Calculated properties

GGA-PBEsol predicts that B2NP in P-4m2 (biaxially strained by -1.5% in the (001) plane, cell otherwise fixed) (remark: doubtful) has an electron effective mass of 0.30 m₀. GGA-PBEsol gives ordered K0.25Na0.75MgSb in I4mm (remark: doubtful) an electron effective mass of 0.57 m₀.